Simulation summary

HSE06 on r2SCAN geometries run on InGaZnO4 in the amorphous state, In atom (bonded to 5 O at 2.04 to 2.33 Å), defect-free, quenched sample 3 (remark: such values missed their lab check, which had only other elements; a learned potential made the glass; the sign means little, as η is near 1) finished: quadrupole coupling C_Q of ¹¹⁵In = 247 MHz